First-principles data

Q: What does DFT-LDA give for V3Mn3Sn2 (space group Pm, monoclinic) (remark: doubtful)?
A: The density of states within about 0.2 eV of the Fermi level is 0.795 states/eV per atom, the spin polarisation near the Fermi level is 13.24 % and the largest spin moment on one atom is 2.090 μB.

Task: estimate the optB86b-vdW result for Si2CGe (space group Cm, monoclinic) ((001) plane strained biaxially by -1.5%).
Answer: density of states within about 0.2 eV of the Fermi level 0.347 states/eV per atom

Q: What does r2SCAN meta-GGA give for Ni3In2PBr (space group R3m, rhombohedral) ((0001) plane strained biaxially by -1%)?
A: The density of states within about 0.2 eV of the Fermi level is 0.438 states/eV per atom.

Q: What does r2SCAN meta-GGA give for In2AsBi (space group P-4m2, tetragonal)?
A: The density of states within about 0.2 eV of the Fermi level is 0.403 states/eV per atom and the mean Fermi velocity is 10.12 10⁵ m/s.

Task: estimate the PBE+D3(BJ) result for TaMoS4 (space group P-6m2, hexagonal) ((0001) in-plane biaxial strain of +2%, no out-of-plane cell relaxation).
Answer: density of states within about 0.2 eV of the Fermi level 0.400 states/eV per atom, energy relative to the unstrained cell 11.47 meV/atom and mean in-plane stress, positive in tension 5.098 GPa

Q: What does DFT (PBE) give for PdPtNi2O4 (space group C2/m) (+2.4% biaxial strain in the (100) plane)?
A: The density of states within about 0.2 eV of the Fermi level is 0.689 states/eV per atom.

Q: What does DFT (PBE) give for α-WP2 ((001) plane strained biaxially by -0.5%)?
A: The density of states within about 0.2 eV of the Fermi level is 0.286 states/eV per atom, the energy relative to the unstrained cell is 0.836 meV/atom and the mean in-plane stress, positive in tension is -1.804 GPa.

Task: estimate the DFT (PBE) result for TiNbMo4 (space group P2/m, monoclinic) (pressurized to 1.5 GPa).
Answer: density of states within about 0.2 eV of the Fermi level 0.768 states/eV per atom

Q: What does vdW-DF-C09 give for WRh (space group Pm-3m)?
A: The density of states within about 0.2 eV of the Fermi level is 1.665 states/eV per atom and the mean Fermi velocity is 4.055 10⁵ m/s.

Task: estimate the r2SCAN meta-GGA result for Ti3Co3GeSi2 (space group P-6).
Answer: density of states within about 0.2 eV of the Fermi level 0.686 states/eV per atom

Task: estimate the DFT (PBE) result for Mo3Ga (space group Pm-3n) (on the lattice of V3Ga).
Answer: density of states within about 0.2 eV of the Fermi level 0.353 states/eV per atom

Task: estimate the rSCAN result for TaNbCo4 (space group F-43m, cubic) (ferromagnetically ordered).
Answer: density of states within about 0.2 eV of the Fermi level 0.772 states/eV per atom and spin polarisation near the Fermi level 9.92 %

Q: What does DFT-LDA give for GaGe2InTe5 (space group P3m1, trigonal)?
A: The density of states within about 0.2 eV of the Fermi level is 0.337 states/eV per atom.

Task: estimate the DFT-LDA result for Ni3SnPbS2 (space group R-3m) (+1% biaxial strain in the (0001) plane).
Answer: density of states within about 0.2 eV of the Fermi level 0.514 states/eV per atom

Q: What does r2SCAN+D3(BJ) give for HfZrSnTe6 (space group P3m1, trigonal)?
A: The density of states within about 0.2 eV of the Fermi level is 0.213 states/eV per atom.

Task: estimate the rev-vdW-DF2 result for WReS4 (space group P-6m2) (on the lattice of WReSe4).
Answer: density of states within about 0.2 eV of the Fermi level 0.454 states/eV per atom

Task: estimate the DFT (PBEsol) result for TiNbO4 (space group Cmmm, orthorhombic) ([001], [010] shear strain component = +3%).
Answer: density of states within about 0.2 eV of the Fermi level 0.569 states/eV per atom, energy relative to the unstrained cell 3.054 meV/atom and shear stress 2.962 GPa

Task: estimate the r2SCAN+rVV10 result for TiCu (space group R-3m, rhombohedral).
Answer: density of states within about 0.2 eV of the Fermi level 1.191 states/eV per atom

Task: estimate the r2SCAN meta-GGA result for LaScPb (space group I4/mmm).
Answer: density of states within about 0.2 eV of the Fermi level 1.417 states/eV per atom, shear modulus (Hill average) 28.21 GPa, Young's modulus (Hill average) 72.61 GPa, elastic constant C11 89.28 GPa, elastic constant C12 44.61 GPa and elastic constant C13 32.19 GPa

Task: estimate the WC result for CsGaOSe (space group Pmm2, orthorhombic).
Answer: density of states within about 0.2 eV of the Fermi level 0.243 states/eV per atom and mean Fermi velocity 3.379 10⁵ m/s

Q: What does DFT (PBEsol) give for AgY2Ge2 (space group P4/mbm, tetragonal) ((100) plane strained biaxially by +2%) (remark: doubtful: the average over energy may be far from the value at the Fermi level itself, and can even change the other way)?
A: The density of states within about 0.2 eV of the Fermi level is 0.508 states/eV per atom.

Q: What does DFT (PBEsol) give for alpha-Ti?
A: The density of states within about 0.2 eV of the Fermi level is 1.132 states/eV per atom, the mean Fermi velocity is 2.686 10⁵ m/s, the shear modulus (Hill average) is 45.08 GPa, the Young's modulus (Hill average) is 120.1 GPa, the energy relative to the fcc structure is -56.43 meV/atom and the Poisson's ratio (Hill average) is 0.332.
In the lab, it shows a shear modulus of 43.8 GPa (293 K), a Young's modulus of 115.7 GPa (isotropic) and a Poisson's ratio of 0.321 (isotropic).

Q: What does DFT (PBE) give for PdNiZn2 (space group Pmmm, orthorhombic) ([100], [001] shear strain component = +3.6%)?
A: The density of states within about 0.2 eV of the Fermi level is 0.281 states/eV per atom, the mean Fermi velocity is 7.846 10⁵ m/s, the energy relative to the unstrained cell is 2.664 meV/atom and the shear stress is 1.924 GPa.

Q: What does DFT (PBE) give for Mn6IrPd (space group P-6m2, hexagonal)?
A: The density of states within about 0.2 eV of the Fermi level is 0.773 states/eV per atom.